Computed values

RPBE//rev-vdW-DF2 run on Cl abstraction from adsorbed SiCl2OC(CH3)(CHC(CH3)(O)), giving SiClOC(CH3)(CHC(CH3)(O))* + Cl*, on Ni/Si-terminated NiSi(111) (remark: not checked against measurements; the surface itself rearranges) finished: energy of reaction with all species adsorbed separately = -0.44 eV
r2SCAN+rVV10//rev-vdW-DF2 run on SiI3N(CH3)2* → N(CH3)2* + SiI3* on Si-terminated Mo3Si(110) (remark: not checked against measurements; an adsorbate has partly split) finished: energy of reaction with all species adsorbed separately = -1.19 eV
rev-vdW-DF2 run on the reaction SiI2N(C(CH3)(NCH(CH3)2))(CH(CH3)2)* → SiIN(C(CH3)(NCH(CH3)2))(CH(CH3)2)* + I* on Co/Si-terminated CoSi(100) (remark: not checked against measurements) finished: energy of reaction with all species adsorbed separately = -0.56 eV
r2SCAN+rVV10 run on otherwise Cl-terminated Si(001)-(2×1) with rebonded SB steps, reaction H* + H* → H2(g) (recombinative desorption) at two neighbouring rebonded atoms at a step's foot (Ge-H and Ge-H), A = 4.73 nm² per surface cell (remark: not checked against measurements; a state with two lone dangling bonds may have a lower, spin-polarized form) finished: reaction energy to the separated products = 1.70 eV, ΔE(ads. products), pre-desorption reaction energy = 1.65 eV, desorption energy of the gas-phase product = 0.06 eV
r2SCAN+rVV10 run on otherwise unpassivated Si(001)-(2×1), reaction SnH2* → SnH* + H* (decomposition of an adsorbed fragment; the group's H moves to a surface Si atom that is two bonds from its site) bridging the two atoms of one dimer (Si and Si), A = 2.36 nm² per surface cell (remark: not checked against measurements; the path was followed in a higher electronic state) finished: reaction energy = -0.69 eV
rev-vdW-DF2 run on elementary step SiBr2Cl2* + * → SiBrCl2* + Br* on TaSi2(10-12) with Si termination (remark: not checked against measurements) finished: energy of reaction with all species adsorbed separately = -1.32 eV
RPBE//rev-vdW-DF2 run on cyclo[C(CHCH2)CHCHCHCH]* → cyclo[C(CCH2)CHCHCHCH]* + H* on δ-Ni2Si(100) with Ni termination, lattice axes ordered b < a < c (remark: not checked against measurements) finished: energy of reaction with all species adsorbed separately = 0.99 eV
optB88-vdW//rev-vdW-DF2 run on reaction TiBr* + H* → Ti* + HBr* on Si-terminated TiSi(210) (axes b < c < a) (remark: this method puts whole depositions too far uphill) finished: energy of reaction with all species adsorbed separately = 2.33 eV